Compound; Symmetry; Case; Theory; Remark; Electron effective mass [m_e]; experiment
GaS; -; sheet; PBEsol; -; 0.52; -
ordered ZnS0.5Se0.5; P3m1; -; r2SCAN; -; 0.16; -
Cd3SSe2; Cm; uniaxially strained by -1.5% along [001], zero transverse strain; r2SCAN; -; 0.12; -
ordered W0.25Mo0.75O3; -; sheet, in-plane strain: +1%, biaxial; LDA; -; 0.65; -
TiO2-B; -; -; PBEsol; -; 2.04; TiO2 (anatase, I41/amd): electron mass = 1 m_e (single crystal)
Na5InS4; P21/m; biaxially strained by +0.75% in the (010) plane; PBEsol; -; 0.27; -
Hf2SnSiO8; Cmm2; biaxially strained by +1.5% in the (010) plane; PW91; -; 0.43; -
PbSnTi2O6; P4/mmm; cell parameters taken from PbSnZr2O6; revTPSS; doubtful; 0.70; -
CdMg4O5; I-4m2; -1.6% biaxial strain in the (001) plane; LDA; -; 0.34; -
ordered CdS0.8Se0.2; R3m; P = 2 GPa; PBE; -; 0.11; -
Sr2HfGeO6; Fm-3m; -; r²SCAN+D3(BJ)-ATM; -; 0.89; -
BiSbSe2Br2; P21/m; -; PBE+D3(BJ); -; 0.30; -
In2Ga2AlP5; R3m; P = 1.5 GPa; PBE+D3; -; 0.10; -
BiIn2GaSe6; R3; strained +1.8% in shear between [11-20] and [0001]; PBE; -; 0.24; -
cubic PbTiO3; Pm-3m; -; PBEsol; doubtful; 0.65; -
Pb5S2SeTe2; R3m; -; LDA; doubtful: the gap is so narrow that the bands may be inverted; 0.48; -